{"compound": "Sr2GaTaO6", "space_group": "I4/m", "system": "-0.5% biaxial strain in the (001) plane", "method": "DFT (PBE)", "lowest optical phonon at the zone centre (negative if imaginary) [cm⁻¹]": 25.68, "mean electronic relative permittivity": 4.521, "long-wavelength refractive index (mean over directions)": 2.126, "birefringence (extraordinary less ordinary index)": 0.015}